Computed values

| Crystal | Symmetry | Case | Theory | Remark | Result |
|---|---|---|---|---|---|
| TiN | Fm-3m | free-standing 5.08 nm thick (100) film, 24 atomic layers, 300 K, current along [011], by projection on atomic spheres | r2SCAN meta-GGA | - | surface-state fraction GSS/G of the ballistic conductance (states over 75% localised within 5 Å of the surface) 0.0 % |
| amorphous oxide with a metal composition of In:Ga:Zn = 1:1:4 | - | In atom (bonded to 6 O at 2.10 to 2.48 Å), pristine structure from quench run 6 | HSE06 on r2SCAN geometries | such values missed their lab check, which had only other elements; a learned potential made the glass | ¹¹⁵In NMR quadrupolar coupling parameter C_Q 377 MHz |
| gas-phase reaction Mg(Me-amd)2 + H2O → Mg(OH)(Me-amd) + HMe-amd | - | Me-amd: N,N'-dimethylacetamidinato | transition-state theory on PBE0-D3(BJ) | not checked against measurements; the saddle lies below the separated products; the reactants first form a complex; the barrier from the reactants' complex may be much higher | log10 k_eff (s⁻¹) per molecule at 100 Pa co-reactant pressure and 200 °C 4.1; log10 k_eff (s⁻¹) per molecule at 100 Pa co-reactant pressure and 300 °C 5.1; log10 k_eff (s⁻¹) per molecule at 100 Pa co-reactant pressure and 400 °C 5.9 |
| Ru | Fm-3m | in shear on (001) along [110], other stresses relaxed | DFT (PBEsol) | past the first instability in r2SCAN | shear stress based on instantaneous area at a shear strain γ of 7% 18.0 GPa; shear stress based on instantaneous area at a shear strain γ of 10.5% 25.6 GPa; shear stress based on instantaneous area at a shear strain γ of 14% 31.6 GPa; shear stress based on instantaneous area at a shear strain γ of 17.5% 35.9 GPa; shear stress based on instantaneous area at a shear strain γ of 21% 38.0 GPa; shear stress based on instantaneous area at a shear strain γ of 24.5% 37.0 GPa |
| gas-phase dissociative ionization e⁻ + YCp2(SH) → YCp(SH)⁺ + Cp + 2 e⁻ | - | - | PBE0-D3(BJ)//ωB97X-D3(BJ) | not checked against measurements | minimum energy thermochemically required for the reaction at 0 K 9.97 eV |
| TaF5 on the N(CH3)2-modified TaSi2(10-12) slab (silicon termination, initial N(CH3)2 surface density 3.9 per nm²) | - | surface cell area 1.53 nm² | r2SCAN+rVV10//rev-vdW-DF2 | the same calculation in rev-vdW-DF2 missed its lab check on clean surfaces; it binds differently on the clean surface | change in adsorbate binding energy from the clean surface (positive = weakened, negative = strengthened) 0.49 eV |
| single Pb atom on free-standing ML 1T-SnS2 with a top-bottom S vacancy pair at the shortest possible separation | - | at the site where it adsorbs | r2SCAN+rVV10 | - | electrons lost by Pb according to Bader charge analysis 0.90 e; Hirshfeld spin moment of Pb 0.00 μB; total spin moment M_tot 0.0 μB; shortest Pb-S distance 2.70 Å; shortest Pb-Sn distance 3.03 Å |
| TaSi2(0001)/TiN(111)/TaSi2(0001) junction with C40 TaSi2 leads and 7 atomic planes of N-terminated rock-salt TiN | - | stack listed bottom to top, 3:7:3 surface unit cells, maximum strain 3%, twist between close-packed rows of successive crystals 17° then 17° | DFT (PBEsol) | the same calculation in r2SCAN missed its lab check; an idealized interface | interfacial work of adhesion between the TiN and the underlying TaSi2 3.41 J m-2 |
| amorphous indium-gallium oxide (2:1 In:Ga) | - | O atom (bonded to 3 In and 1 Ga; 2.73 Å from the defect) at an O vacancy (charge 0; the missing O was bonded to 3 In; nearest metals In at 1.7 Å, In at 2.0 Å, In at 2.2 Å, In at 3.2 Å and In at 3.3 Å) | r2SCAN meta-GGA | not checked against measurements; a learned potential made the glass; with the core hole its sign may differ | ΔEB(O 1s, initial state) with respect to the pristine-film O average 0.36 eV; initial-state contribution to the O 1s binding energy shift, referenced to the same atom with no defect present 0.38 eV |
| diamond cubic silicon | Fd-3m | bismuth–sulfur defect pair (Bi_Si–S_Si), lowest formation energy configuration for each q | HSE06 hybrid DFT | - | relaxation volume ΔV_rel of the +1 charge state, Fermi energy at the valence band edge 12.7 Å3; relaxation volume in charge state +1 with the Fermi level at the conduction band minimum 9.9 Å3; biaxial strain coefficient of the formation energy ((001) plane, tensile strain positive) in charge state +1, Fermi energy at the valence-band maximum -98 meV/%; minimum ∂E_form/∂ε over orientations, uniaxial tension along [110] with lateral relaxation, charge state +1, Fermi level at Ev -90 meV/%; formation energy change per unit tensile strain under [110] uniaxial stress, highest value over orientations, q = +1, EF at the valence band maximum -2 meV/% |
| the reaction Si3H8* → SiH3SiH2* + SiH3* on Si-terminated C54-TiSi2(111) precovered with 15.4 F per nm² | - | 1.36 nm² cell | optB88-vdW//rev-vdW-DF2 | the same calculation in rev-vdW-DF2 missed its lab check on clean surfaces' barriers; the surface itself rearranges; the layer rearranges into a lower form than its reference; an adsorbed state may be short-lived; it may split as it lands; the layer has a lower arrangement that the search missed; counts from the reactant's rearranged layer; the top may be too high, as its layer is in a higher form than the reactant's; may include a further rebuilding of the surface; only an estimate, as no saddle converged | ETS − EIS, with the adsorbed reactant as initial state 2.98 eV |
| clean AlN(10-10) surface | - | Hf atom (in C9H24HfN3; bonded to 3 N, and to 2 N of the surface) of reacted Hf(NEtMe)4 (split into C9H24HfN3 (on Al and N) and C3H8N (on Al)), areal coverage of 0.59 per square nanometer | r2SCAN ΔSCF on r2SCAN+rVV10 geometries | its lab check passed, but had no case like this; its calibration, in a metal, may not carry over; other products may be lower; less sure for a transition metal in a compound | Hf 4f7/2 binding energy (referenced to the vacuum level of the adsorbate-free surface, calibrated to one measured line) 21.29 eV |
| amorphous gallium-zinc oxide (5:1 Ga:Zn) | - | O atom (bonded to 3 Ga and 1 Zn at 1.84 to 2.14 Å), pristine structure from quench run 7 | r2SCAN meta-GGA | such values missed their lab check; a learned potential made the glass | ¹⁷O QCC (C_Q) 3.00 MHz; asymmetry parameter η of the electric field gradient tensor 0.73 |
| amorphous indium-zinc oxide (1:3 In:Zn) | - | O atom (of those within 4 Å) whose 1s level changes most at an O vacancy (charge +2) | HSE06 on r2SCAN geometries | such values missed their lab check; a learned potential made the glass; some sites include a lasting rearrangement of the glass | size of the quadrupole coupling C_Q of ¹⁷O, mean over the 8 sites where it's bonded to 4 Zn 3.10 MHz |
| reaction AlCl3* → AlCl2* + Cl* on Al-terminated θ-CuAl2(001) precovered with 2.2 acac per nm² | - | 1.83 nm² cell, acac: acetylacetonate | harmonic transition-state theory on r2SCAN+rVV10//rev-vdW-DF2 | the same calculation in rev-vdW-DF2 missed its lab check on clean surfaces' barriers; the saddle has no imaginary mode on a rigid slab; the surface itself rearranges; counts from the reactant's rearranged layer; the top may be too high, as its layer is in a higher form than the reactant's; may be too fast, as any rise to the separated fragments isn't counted | log10 of the reactive sticking coefficient at 300 °C, neglecting site blocking by the layer 0.0 |
| monoclinic hafnium oxide | - | nitrogen–tantalum defect pair (N_O–Ta_Hf), at the O site with 3 Hf neighbors (average distance 2.08 Å), spin moment 0 μB in the +2 charge state and 1 μB in the +1 charge state | r2SCAN meta-GGA | one charge is never the lowest (negative U); this method missed its lab check | (+2/+1) charge transition level above the VBM 0.52 eV; (+2/+1) charge transition level below the CBM 4.06 eV |
| amorphous oxide with a metal composition of In:Ga:Zn = 10:1:1 | - | O atom (bonded to 3 In and 1 Ga; 3.59 Å from the defect) at an O vacancy (charge +2; the missing O was bonded to 4 In; nearest metals In at 2.1 Å, In at 2.2 Å, In at 2.5 Å, In at 2.7 Å and In at 3.0 Å) | LAK on r2SCAN geometries | such values missed their lab check; a learned potential made the glass; includes a lasting rearrangement of the glass | ¹⁷O QCC (C_Q) 3.13 MHz |
| Si-H scission by NH2O⁻ (aq., Si(GeH3)3-H cluster for SiGe) | - | 3 additional explicit water molecules, 1 M etchant, associative mechanism | ωB97M-V/SMD//B3LYP-D4 | this method missed its lab check; the vibrations don't confirm a saddle | Eel(TS1, Si-O formation) − Eel(separated reactants) -27.1 kJ mol⁻¹ |
| ruthenium monosilicide | Pm-3m | (110)[001] shear superimposed on a constant hydrostatic tensile stress of 2 GPa, other stress components relaxed, stress and strain relative to the hydrostatic state | DFT (PBEsol) | not checked against measurements; in r2SCAN an instability sets in before the peak | theoretical shear strength at the first true-stress peak 16.5 GPa; engineering shear strain at peak shear stress 28 % |
| rock-salt magnesium oxide | - | nickel dopant on a magnesium site, total magnetic moment 2 μB for q = 0 and 1 μB for q = -1 | DD-r2SCAN | such barriers missed their lab check, and real ones can be far lower | classical electron trapping barrier from configuration-coordinate potential energy curves, defect charge 0 before capture 0.00 eV; Marcus electron-capture barrier, q = 0 0.00 eV |
| one zinc atom on free-standing monolayer 1H-WSe2 with oxygen in place of one selenium of the upper face | - | - | HSE06+rVV10 on r2SCAN+rVV10 geometries | not checked against measurements | top-to-bottom penetration barrier (Eb) from the as-landed adsorbed state 4.12 eV; activation energy for passing through the sheet from below, starting from the landing site 3.95 eV |
| Si3N4(10-10) (β phase, clean surface + 2.3 adsorbed HBr per nm²) | - | 1.32 nm² surface cell | RPBE//r2SCAN+rVV10 | a rebuilt layer, which a real surface needn't reach | change in vacuum level on surface modification, aligned to the potential in the slab interior -0.41 eV |
| molybdenum phosphide | P-6m2 | substrate-free layer, 0.65 nm thick, parallel to the (11-20) plane, slab of 4 atomic layers, ordered H adlayer (5.6 atoms/nm²) on the top surface | r2SCAN meta-GGA | magnetic here, unlike the bulk, perhaps spuriously; functionals differ widely on its moments | Fermi-level DOS normalized per conductor atom 0.471 states/(eV atom) |
| ferroelectric lithium niobate | - | fluorine at an interstitial site | r2SCAN meta-GGA | the spin is unsure; a lower state may be missing; this charge state isn't settled | local magnetic moment on the F atom in charge state +4, within its PAW sphere 0.01 μB |
| pristine copper (100) substrate | - | Cl atom (in Cl5Si2; bonded to Si; Cl-Si 2.09 Å; one of 2 alike) of reacted Si2Cl6 (split into Cl5Si2 (on Cu) and Cl (on Cu)), areal coverage of 0.99 per square nanometer | r2SCAN ΔSCF on r2SCAN+rVV10 geometries | not checked against measurements; other products may be lower | Cl 2p3/2 BE shift (after adding the work function of the surface without adsorbates, reference: Cl attached to Si in Si2Cl6 vapor) -2.81 eV; Cl 2p3/2 BE shift, initial-state part (adsorbate-free surface WF added, reference: Cl bonded to Si in gas-phase Si2Cl6) -0.53 eV; electronic relaxation part of the work-function-corrected chlorine 2p3/2 XPS shift vs. Cl attached to Si in Si2Cl6 vapour (Φ of the adsorbate-free surface added) -2.28 eV |
| uptake of one C10H16N2O8 molecule by [Sn(OH)4(H2O)2](aq) to produce [Sn(C10H12N2O8)(H2O)2](aq) with loss of 4 H2O | - | ligand, in any protonation state: ethylenediaminetetraacetate | PBE0-D3(BJ)/SMD//B3LYP-D4 with 12 explicit outer waters | not checked against measurements, and ωB97M-V/SMD's mean absolute error on binding constants is 2.5 log units | logarithm of the equilibrium constant (log_10 K) at 25 °C 15.5 |
| HfZrO4 | Pc | Mg on Hf's site next to Sc on Hf's site, polar orthorhombic phase, Hf and Zr in alternate (001) planes, charge -1 | r2SCAN meta-GGA | such values missed their lab check | initial-state contribution to the O 1s XPS binding-energy shift from the pristine crystal, averaged over 2 atoms 3.0 Å from the defect centre -0.50 eV; O 1s XPS binding energy shift from the pristine host (initial-state approximation, one atom 3.1 Å away from the defect center) -0.15 eV; O 1s XPS binding energy shift from the pristine host (initial-state approximation, one atom 3.8 Å away from the defect center) -0.56 eV; O 1s binding energy shift from the defect-free crystal in the initial-state approximation, for one atom 4.0 Å from the defect centre (lower value of 2 site types at this distance) -0.34 eV; initial-state chemical shift of the oxygen 1s binding energy, referenced to the perfect lattice, for the atom with the higher value of 2 distinct kinds lying 4.0 Å from the centre of the defect -0.19 eV; O 1s XPS binding energy shift from the pristine host (initial-state approximation, one atom 4.1 Å away from the defect center) -0.50 eV |
| gallium oxide | R-3c | corundum lattice, sheared along [2-1-10] on the (0001) plane, remaining stresses kept at zero | r2SCAN meta-GGA | - | strain energy at 1.4% shear strain 0.5 meV atom⁻¹; strain energy at 3.5% shear strain 3.2 meV atom⁻¹; strain energy at 7% shear strain 12.3 meV atom⁻¹; strain energy at 10.5% shear strain 26.8 meV atom⁻¹; strain energy at 12.2% shear strain 35.5 meV atom⁻¹; strain energy at 14% shear strain 45.1 meV atom⁻¹ |
| CH3 adsorbed on Al-terminated γ-TiAl(110) precovered with 4.4 Al(CH3) per nm² | - | 1.37 nm² cell | RPBE//rev-vdW-DF2 | the same calculation in rev-vdW-DF2 missed its lab check on clean surfaces | adsorption energy E_ads (negative = bound) -1.47 eV; change in adsorbate binding energy from the clean surface (positive = weakened, negative = strengthened) 0.10 eV |
| V_O + S near the interface of o-Hf0.5Zr0.5O2(100) on amorphous SiO2 | - | in orthorhombic Hf0.5Zr0.5O2, 0.7 Å from interface 1 | HSE06 hybrid DFT | one site in one model; shallow levels aren't counted; the defect moves or rebonds away from this site; includes a wider rearrangement of the stack; a more oxidized form may be more stable | stable charge state (EF at VBM of orthorhombic Hf0.5Zr0.5O2) 6 e; lowest-energy charge state with the Fermi level at the conduction-band minimum of orthorhombic Hf0.5Zr0.5O2 0.00 e |
| cubic zinc selenide | - | silicon dopant on a selenium site, 1×10^20 uncharged defects per cm³, each with 2 unpaired electrons | r2SCAN + T-matrix and Boltzmann transport | this method missed its lab check; leaves out scattering by the defect's spin or reorientation; rough, as its electronic state depends on the k-points | kL (T = 200 K) 12.2 W/(m K); kL (T = 400 K) 7.23 W/(m K); kL (T = 600 K) 5.06 W/(m K) |
| amorphous In-Zn oxide (In:Zn = 1:1) | - | O atom (bonded to 1 In and 3 Zn at 1.92 to 2.16 Å), defect-free, quenched sample 6 | HSE06 on r2SCAN geometries | such values missed their lab check; a learned potential made the glass | ¹⁷O QCC (C_Q) -1.99 MHz |